Simulation summary

* hexagonal Hf2NS in P63/mmc, #194: SOGGA density of electronic states g(E) within roughly 0.2 eV on either side of the Fermi level 0.397 states/eV per atom
* BaRuIrGe2 in I-4m2: SevenNet-0 (machine-learned potential) (remark: without LO-TO splitting) top zone-centre optical mode 223 1/cm
* Sr2Mg2HfScAu4 in C222: LDA theoretical energy gap 0.00 eV
* monoclinic ordered Sc0.4In0.2Al0.4N in C2/m, #12: r2SCAN+D3(BJ)-ATM one-third of the trace of the high-frequency dielectric tensor 7.040, zero-frequency electronic refractive index (directional average) 2.653
* Cd3TiRh4 in P4/mmm: AM05 enthalpy of formation -0.29 eV per atom
* orthorhombic CSiGe2 in Pmm2, #25: HSE06 density of electronic states g(E) within roughly 0.2 eV on either side of the Fermi level 0.185 states/eV per atom, average Fermi velocity 10.70 10⁵ m/s
* sylvanite (AuAgTe4): LDA (remark: doubtful: it includes the strain energy of another functional's geometry) enthalpy of formation -0.01 eV per atom
* tetragonal AlAsO4 in I41/amd, #141: MS0 theoretical smallest direct gap 3.261 eV
* rhombohedral NaRb2TlCl6 in R-3, #148: HISS CBM effective mass 0.59 m_e
* orthorhombic K2PtP2 in Cmcm, #63: revM06 theoretical energy gap 2.93 eV
* orthorhombic SiSe2 in C2221, #20: PBEsol lowest zone-center optical phonon frequency (negative if imaginary) -33.79 1/cm, one-third of the trace of the high-frequency dielectric tensor 6.955, zero-frequency electronic refractive index (directional average) 2.637
* AlB5N6 in P3m1, at 2.5 GPa: PBEsol (remark: without LO-TO splitting) top zone-centre optical mode 1253 1/cm